Within r2SCAN+rVV10, Zn2OsCl8 [#2] is found to have an electron mass within layers of 8.8 m_e, an electron density of states mass of 12 m_e, an effective density of conduction states at 300 K of 1e+21 per cm³, a distance to the next conduction band of its spin of 0.23 eV, a hole mass of 3.6 m_e and a hole mass within layers of 3.1 m_e.